DFT results

compound	case	functional	remark	nuclear quadrupole coupling constant C_Q of ¹⁷O [MHz]
InGaZnO<sub>4</sub> (amorphous, low density, 5.24 g/cm³)	O atom (bonded to 3 In and 1 Zn at 2.10 to 2.29 Å), melt-quench model no. 3, without defects	HSE06 on r2SCAN geometries	such values missed their lab check; a learned potential made the glass	1.21